First-principles data

P on O's site in α-Al2O3 [R-3c] (charge -1) was studied in PBEsol, where its distance from P to Al (the 2 nearest Al) equals 2.09 Å, its stretching force constant between P and Al (the 2 nearest Al) equals 19.5 eV/Å², its distance from P to Al (the 3rd to 4th nearest Al) equals 2.17 Å and its stretching force constant between P and Al (the 3rd to 4th nearest Al) equals 13.8 eV/Å².
Within r2SCAN, the ($\mathrm{V_{O}}$–$\mathrm{Al_{Zr}}$) defect complex in ordered Hf$_{0.5}$Zr$_{0.5}$O$_2$ [Pc] (ordered alloy, lowest-energy configuration for each charge state) (remark: not checked against measurements) is found to have a lowest principal value of the elastic dipole (positive if it expands the crystal) (charge -1, Fermi level at the valence band top) of -15.1 eV, a middle principal value of the elastic dipole (positive if it expands the crystal) (charge -1, Fermi level at the valence band top) of -11.4 eV and a highest principal value of the elastic dipole (positive if it expands the crystal) (charge -1, Fermi level at the valence band top) of 0.2 eV.